First-principles data

Formula	Symmetry	Case	Theory	Result	observed
NaBiTeSe	F4̄3m, cubic	-	Boltzmann equation in r²SCAN+rVV10	ratio of coherence conductivity κc to total lattice thermal conductivity κL at 300 K (BTE with the r2SCAN functional) 21.16 %; ratio of largest to smallest principal lattice thermal conductivity at 300 K from the phonon Boltzmann equation at the r²SCAN level 1.00; lowest directional κL at 300 K (r2SCAN, phonon BTE) 1.09 W/m-K; mean relative phonon linewidth at 300 K (BTE, r2SCAN) 4.83 %; average lattice thermal conductivity at 300 K from the Boltzmann transport equation with r2SCAN 1.09 W/m-K	-
CaAl3	R-3m	(01-15) surface	r2SCAN	surface energy γ 0.92 J/m^2	-
Li₂SrTiSe₄	I4̄2m, tetragonal	-	r2SCAN	volumetric mass density 3.90 g/cc; signed distance to the hull of all other phases (positive above) 46 meV atom⁻¹; cohesive energy per atom 4.04 eV per atom	-
HgPo	Pnnm, orthorhombic	-	r²SCAN+rVV10	volumetric mass density 9.58 g/cc; signed distance to the hull of all other phases (positive above) 15 meV atom⁻¹; D(EF) 0.02 per eV per atom	HgPo (halite type, Fm-3m): density = 11.1 g/cm³
MnAg₃	Cmmm, orthorhombic	-	r2SCAN	net spin moment 0.00 μB/atom	-
Zn3V2O8	Cmce	temperature: 300	Boltzmann equation in r²SCAN	directionally averaged lattice contribution to the thermal conductivity at 300 K (DFT, r2SCAN) 3.4 W/m-K; lowest directional κL at 300 K (r2SCAN, phonon BTE) 3.06 W/m-K; ratio of largest to smallest principal lattice thermal conductivity at 300 K from the phonon Boltzmann equation at the r²SCAN level 1.31; r2SCAN average phonon linewidth-to-frequency ratio at 300 K 3.9 %; ratio of coherence conductivity κc to total lattice thermal conductivity κL at 300 K (BTE with the r2SCAN functional) 16.22 %	-
ScPtBe	Cmcm, orthorhombic	(001) slab	r2SCAN	workfunction 4.00 eV	-
BaMgSi	P4/nmm, tetragonal	-	Meep, on r²SCAN	wire grid polarizer contrast ratio at 193 nm 6.5 dB; WGP transmittance at 193 nm 24 %	-